[optB88-vdW//rev-vdW-DF2] N(CH3)2 adsorbed on Mo(321) (remark: the same calculation in rev-vdW-DF2 missed its lab check): formation energy E_f with respect to gaseous CH4, NH3 and H2 = -0.05 eV
[rev-vdW-DF2] tmm adsorbed on Ru(10-11), tmm: trimethylenemethane (remark: this method missed its lab check): E_f (vs. CH4(g), H2(g)) = 2.02 eV